| Crystal | Space group | System | Theory | Remark | Result | lab value |
|---|---|---|---|---|---|---|
| Hf1 O6 Pb2 Sn1 | Fm-3m | - | GGA-PBEsol | doubtful | harmonic average of the effective mass of holes over crystal directions 0.789 m0 | - |
| Ag1 Mg1 Pd2 | Fm-3m | - | OFR2 | - | DOS within ~0.2 eV of EF 0.189 states/eV per atom; mean magnitude of the group velocity on the Fermi surface 9.772 10⁵ m/s | - |
| As2 Ba2 F2 Ir1 Rh1 | P-4m2 | - | vdW-DF-cx | - | DOS within ~0.2 eV of EF 0.530 states/eV per atom | - |
| Si | C2/m | +1.2% biaxial strain in the (010) plane | GFN1-xTB (tight binding) | - | harmonic average of the effective mass of holes over crystal directions 0.369 m0; strain energy 3.012 meV per atom; avg. in-plane stress (+ = tension) 1.725 GPa | unstrained Si (Fd-3m): hole mass 0.49 m_e (300 K) |
| Cr5 Ti3 | Cmmm | - | GGA-PBEsol | - | atomic volume 12.7 Å3/atom | - |
| P1 Ta1 | I41md | - | SCAN | - | 589 nm reflectivity 47.88 %; refractive index at 589 nm 4.186; imaginary part of the refractive index at 589 nm 2.287; refractive index at 193 nm 2.688; imaginary part of the refractive index at 193 nm 2.597 | - |
| Mn6 S4 Se1 Te1 | Cm | +1.5% uniaxial strain along [001] | r²SCAN | not the ground state | largest on-site spin moment 4.532 Bohr magnetons | - |
| Al1 C1 Hf2 | P63/mmc | on the lattice of Ta2AlC | HSE | - | theoretical bandgap energy 0.00 eV | - |
| Cs3MoO3H3 | R3 | +1% uniaxial strain along [1-100] | r²SCAN | - | atomic volume 20.6 Å3/atom | - |
| CaCoSn | P4/nmm | - | GGA-PBEsol | - | ΔHf -0.35 eV per atom | - |
| LiCrSe2 | R-3m | - | r2SCAN+SOC | - | largest on-site spin moment 3.156 Bohr magnetons; magnitude of the largest atomic orbital magnetic moment 0.004 Bohr magnetons | - |
| B2 Mn1 O6 Si1 | R-3 | - | GGA-PBEsol | - | largest on-site spin moment 4.520 Bohr magnetons | - |
| Ag6 Mn1 Ti1 | P4/mmm | - | MACE-MPA-0 (machine-learned potential) | - | atomic volume 17.7 Å3/atom | - |
| Cd1 Ge1 In1 Te4 Tl1 | I222 | on the lattice of TlInCdGeSe4 | r²SCAN | - | mean nearest-neighbour distance 2.816 Å; mean bond length between the Te site and its 2 nearest neighbours 2.703 Å | - |
| Hf2 Pt1 Se4 Te2 | Cm | - | r2SCAN+rVV10 | - | harmonic average of the effective mass of holes over crystal directions 0.387 m0 | - |
| Au1 Pt5 | P4/mmm | - | HSE | - | DOS within ~0.2 eV of EF 1.059 states/eV per atom; G_VRH 40.43 GPa; Young's modulus E in the Hill approximation 114.9 GPa; elastic constant C11 340.8 GPa; elastic constant C12 185.6 GPa; elastic constant C13 215.7 GPa | - |
| Pt2 S1 Se5 Ti1 | P3m1 | - | rev-vdW-DF2 | - | DOS within ~0.2 eV of EF 0.229 states/eV per atom | - |
| Hg2 Mg1 Te4 Zn1 | P-4m2 | -1% uniaxial strain along [001] | r²SCAN | - | average electron effective mass 0.07 m0 | - |
| Mg3 Se5 Te1 Zn3 | P3m1 | - | SevenNet-l3i5 (machine-learned potential) | - | lowest q = 0 optical phonon frequency ν_opt (minus sign if imaginary) 25.54 1/cm | - |
| Al3 Cr1 Si2 Zr3 | P-62m | - | r²SCAN | - | compression modulus 129 GPa | - |
| Ba1 Cs2 Pb2 Te4 | C2/m | +3.6% shear strain between [001] and [010] | HSE | - | average electron effective mass 0.30 m0 | - |
| Ta1 V5 | P-3m1 | - | PET-OMat-S (machine-learned potential) | - | elastic constant C44 33.39 GPa; Voigt-Reuss-Hill Poisson ratio ν_VRH 0.443; longitudinal acoustic velocity (polycrystalline average) 4.777 km/s; aggregate shear-wave velocity VS 1.527 km/s; Debye characteristic temperature from elastic data 213.3 K | - |
| Co1 Cu1 Ir1 Sn1 | F-43m | - | SOGGA | - | ΔHf -0.01 eV per atom | - |
| AgSnGaF6 | P3 | +1.5% biaxial strain in the (0001) plane | HSE06+BSE | - | ground-state direct-exciton binding energy 2.161 eV; lowest optically allowed excitonic transition energy 4.449 eV; refractive index n at 589 nm with electron-hole interaction 1.904 | - |
| C4H14I2CoN2O6 | P21/c | - | GGA-PBEsol | - | calculated density 2.389 g/cm3; mean nearest-neighbour distance 1.196 Å; a 9.600 Å; b lattice parameter 7.208 Å; lattice parameter c 11.95 Å; β (conventional cell) 123.0 ° | - |
| B1 Ge1 Si2 | C2/m | on the lattice of Si2CGe | r²SCAN | doubtful: a label or description may not fit the structure that was computed | DOS within ~0.2 eV of EF 0.397 states/eV per atom | - |
| Ba1 Hf1 O8 Sb2 | C2/m | - | r²SCAN | - | average electron effective mass 0.48 m0 | - |
| Ca1 O6 Pb2 Zr1 | P4mm | on the lattice of CaTiPb2O6 | r²SCAN | - | mean nearest-neighbour distance 2.103 Å; mean first-shell distance ⟨R⟩ for the Zr site 1.920 Å | - |
| Ba1 La1 N1 Se1 | Pca21 | - | GW (G₀W₀@PBEsol) | - | theoretical minimum direct energy gap 1.721 eV | - |
| Mn5 Mo2 | I4/mmm | - | PET-OMat-S (machine-learned potential) | - | lowest q = 0 optical phonon frequency ν_opt (minus sign if imaginary) 94.28 1/cm | - |
| MgHgSi2As4 | Aem2 | - | PET-OMAD-S (machine-learned potential) | - | G_VRH 25.76 GPa; Young's modulus E in the Hill approximation 67.45 GPa; highest Gamma-point phonon wavenumber of the calculated cell 402.1 1/cm; ΔE relative to the I-4 configuration 30.27 meV per atom; Voigt-Reuss-Hill Poisson ratio ν_VRH 0.309; longitudinal acoustic velocity (polycrystalline average) 4.278 km/s | - |
| Al1 In5 P6 | Pm | - | GGA-PBEsol | - | harmonic average of the effective mass of holes over crystal directions 0.181 m0 | - |